{"compound": "Sr5Ca", "space_group": "Amm2", "method": "r2SCAN", "atomic volume [Å³/atom]": 54.0}
{"compound": "Sc6Fe2Ge", "space_group": "Immm", "method": "r2SCAN", "μ0M [T]": 0.11, "spin polarization ratio at the Fermi level [%]": -18}
{"compound": "Na2Ca3HfO6", "space_group": "C2/m", "method": "r2SCAN + spin-orbit coupling", "valence-band split-off energy [eV]": 0.061, "spin-splitting energy ΔE (VB) [meV]": 0.00, "α (VB spin splitting) [eV Å]": 0.00, "spin splitting of the conduction band [meV]": 0.00, "CB spin-splitting coefficient α [eV Å]": 0.00}
{"compound": "FeRuRh2", "space_group": "P4/mmm", "method": "r2SCAN", "d ln μ/d ln V of the magnetic moment μ": 0.59, "B [GPa]": 255}
{"compound": "NiRh2", "space_group": "Cmcm", "method": "r2SCAN", "Ni–Ni nearest-neighbor distance [Å]": 2.60, "NN Ni–Rh separation [Å]": 2.60, "Rh–Rh nearest-neighbor distance [Å]": 2.61}
{"compound": "arsenopyrite-type RhP2", "space_group": "P21/c", "method": "r2SCAN", "C46 [GPa]": -27.1}
{"compound": "HgTi2Br6", "space_group": "C2/m", "method": "r2SCAN+U+rVV10", "size of the spin moment per titanium atom with spin-orbit interaction included [μ_B]": 0.89, "total spin mag. moment incl. SO coupling [μB per formula unit]": 2.00}
{"compound": "Sc6RuRh5", "space_group": "Cmmm", "method": "r2SCAN", "hyperbolic window width [eV]": 0.00, "absorptive part ε2 of the interband dielectric function averaged from 800 to 2500 nm": 48}
{"compound": "Nb5Cu4Ge4", "space_group": "I4/m", "method": "r2SCAN", "mean Bader basin volume V_Bader of Nb [Å^3]": 15.6, "mean Bader basin volume V_Bader of Cu [Å^3]": 12.2, "mean Bader basin volume V_Bader of Ge [Å^3]": 17.1}
{"compound": "KMgRuCl6", "space_group": "P312", "method": "r2SCAN+rVV10", "conduction-band effective mass [mₑ]": 30.00}
{"compound": "MgIn3", "space_group": "Pm-3m", "method": "r2SCAN", "In 5s PDOS at EF (states/eV/In atom)": 0.11, "In 5p PDOS at EF (states/eV/In atom)": 0.25}
{"compound": "Mg5Zn2In", "space_group": "I4/mcm", "method": "r2SCAN", "unscreened Drude plasma energy [eV]": 5.69, "lowest of the three principal unscreened plasma energies [eV]": 5.58, "position of the lowest plasmon resonance [eV]": 11.47, "plasmonic figure of merit −ε′/ε″ at 633 nm": 1.6, "fraction of incident sunlight absorbed by an opaque specimen [%]": 16, "T_lum (film thickness 10 nm) [%]": 18}